Task: estimate the DFT-PBEsol result for SnInAu [R-3m, no. 166].
Answer: bulk modulus 75 GPa

Q: What does MACE-MPA-0 (machine-learned potential) give for ordered Ga₀.₂Al₀.₈As [Imm2, no. 44]?
A: The cell volume per atom is 23 Å3/atom.

Task: estimate the DFT-PBE result for Ge₃SnSi₂N₈ [Pm, no. 6] (remark: doubtful: it includes the strain energy of another functional's geometry).
Answer: formation energy per atom -0.2 eV per atom

Task: estimate the PW91 result for a neutral missing silicon atom (VSi) (site 4 of 4) in SnGeSi₄N₈ [Pm, no. 6] (28 atoms/cell).
Answer: net spin magnetic moment per cell 4 μB and maximum local spin moment 0.366 μB

Task: estimate the WC result for TiCs₂F₆ [P-3m1, no. 164] (remark: doubtful: it includes the strain energy of another functional's geometry).
Answer: formation energy per atom -3.3 eV per atom

Task: estimate the DFT (LDA) result for Sn₂VSc(100) surface [Pmn2₁, no. 31] (slab thickness = 4.2 Å).
Answer: calculated bandgap 0.0 eV

Q: What does DFT-r2SCAN give for oxygen-site nitrogen (NO) (site 5 of 5) in SiO₂ [C2, no. 5] (with 12.5% nitrogen) (remark: doubtful)?
A: The maximum local spin moment is 0.589 μB.

Q: What does DFT-r2SCAN give for a neutral missing hafnium atom (VHf) in NiCoHfSi₂ [C2/m, no. 12] (30 atoms/cell)?
A: The density of states N(E) averaged over approximately E_F ± 0.4 eV is 0.575 states/eV per atom.

Task: estimate the DFT (LDA) result for ordered Hf₀.₅Zr₀.₅Si(010) surface [Pmc2₁, no. 26] (slab thickness = 10.5 Å) (remark: doubtful: it includes the strain energy of another functional's geometry).
Answer: surface energy 2.6 J m⁻²

Task: estimate the DFT (LDA) result for HgCo₂Ti [Fm-3m, no. 225] (remark: doubtful).
Answer: density of states N(E) averaged over approximately E_F ± 0.2 eV 0.416 states/eV per atom

Q: What does optB86b-vdW give for a two-dimensional structure of SnZrS₄ [P2/m, no. 10] (2 layers thick)?
A: The calculated E_g (direct) is 0.877 eV.

Q: What does DFT-PBEsol give for ordered GaAs₀.₈Sb₀.₂(010) surface [Cm, no. 8] (slab thickness = 6.1 Å)?
A: The electron affinity is 4.8 eV.

Q: What does DFT (LDA) give for ZnCd₄S₃Se₂(100) surface [Imm2, no. 44] (slab thickness = 6.2 Å)?
A: The surface energy is 0.5 J m⁻².

Q: What does PBE+D3 give for a two-dimensional structure of CdI₂ [R-3m, no. 166] (3 layers thick)?
A: The electron affinity is 3.9 eV.

Q: What does DFT-PBEsol give for Al₄CuAu(100) surface [I422, no. 97] (slab thickness = 9.2 Å)?
A: The surface energy is 1.3 J m⁻².

Measurements on NbSi2 (P6222) find a formation enthalpy of -138.1 kJ/mol (hexagonal, 298 K).
Task: estimate the BLYP result for hexagonal NbSi₂ (remark: doubtful: it includes the strain energy of another functional's geometry).
Answer: formation energy per atom -0.2 eV per atom

Task: estimate the DFT-PBE result for the (110) surface of Li2AgSn [Fm-3m] (8.9 Å film) (remark: doubtful: it includes the strain energy of another functional's geometry).
Answer: surface energy 0.5 J m⁻²

Q: What does DFT-PBE give for FeVB₂(010) surface [Amm2, no. 38] (slab thickness = 9.0 Å)?
A: The avg. NN distance r_NN is 1.952 Å, the slab thickness between the outermost nuclei is 7.411 Å and the closest atom–atom distance is 1.700 Å.

Task: estimate the DFT-PBEsol result for neutral iridium on the arsenic site (IrAs) in NiIrAs [P4/nmm, no. 129] (24 atoms/cell).
Answer: mean radial displacement of the defect's first coordination shell (positive outward) 0.055 Å and maximum host-atom displacement Δr_max 0.143 Å

Q: What does DFT-PBE give for W₃VSi₈ [Immm, no. 71]?
A: The cell volume per atom is 13 Å3/atom.

Task: estimate the DFT-PBEsol result for ordered Hf₀.₅Zr₀.₅O₂(100) surface [Pmmn, no. 59] (slab thickness = 5.4 Å).
Answer: electron affinity 2.2 eV

Q: What does DFT-r2SCAN give for the (110) surface of ScGaAl2P4 [P4/mmm] (10.3 Å film)?
A: The avg. NN distance r_NN is 2.477 Å, the slab thickness between the outermost nuclei is 8.084 Å and the closest atom–atom distance is 2.422 Å.

Task: estimate the DFT-r2SCAN result for ordered In₀.₅Al₀.₅Sb [R3m, no. 160] (remark: doubtful: it includes the strain energy of another functional's geometry).
Answer: formation energy per atom -0.2 eV per atom

Task: estimate the PET-OMat-S (machine-learned potential) result for the (100) surface of TaWN2 [Imm2] (7.3 Å film).
Answer: surface energy 2.2 J m⁻²